Simulation summary

compound  symmetry  system  method  remark  result
InAsSb2Se2Te4  Pm, No. 6  -  HSE06+D3(BJ)  doubtful: it includes the strain energy of another functional's geometry  formation energy -0.17 eV per atom
BaSrAsI  R3m  +1.6% biaxial strain in the (11-20) plane, other dimensions held  HSE06  -  nearest-neighbor distance averaged over all atoms 3.288 Å; shortest I–neighbor distance in the first coordination shell 3.628 Å; longest I–neighbour distance in the first coordination sphere 3.796 Å
Mg2Cu3As  R-3m, No. 166  -  MACE-MPA-0 (machine-learned potential)  -  lowest zone-center optical phonon frequency (negative if imaginary) 75.00 1/cm
SbRhF6  R-3, No. 148  -  r²SCAN  -  lowest zone-center optical phonon frequency (negative if imaginary) 117.6 1/cm